DFT results

formula	method	remark	log10 of the forward rate coefficient in s⁻¹ at 200 °C	log10 of the forward rate coefficient in s⁻¹ at 300 °C	log10 of the forward rate coefficient in s⁻¹ at 400 °C	log10(k$_{rev}$/s⁻¹) at 300 °C, per site at unit coverages
CCH$_{2}$CH$_{2}$CCCH$_{2}$CHC* dissociation to CCH$_{2}$CH$_{2}$CCCHCHC* + H* at the (0001) surface of ruthenium	harmonic transition-state theory on rev-vdW-DF2	this method missed its lab check on barriers	7.8	8.8	9.5	6.0